Computed values

MACE-MPA-0 (machine-learned potential) run on SiSn in Imm2, +2.4% biaxial strain in the (001) plane finished: volume = 28 Å³/atom
DFT (PBE) run on O6Si2Ti in No. 5, under biaxial strain of +0.5% in the (100) plane finished: energy relative to the unstrained cell = 0.116 meV/atom, mean in-plane stress, positive in tension = 0.299 GPa
HSE03 run on TiSiO4 (titanium orthosilicate) in No. 65, under biaxial strain of -2.25% in the (010) plane finished: computed band gap = 2.4 eV
rSCAN run on AlMg in No. 227 finished: volume = 19 Å³/atom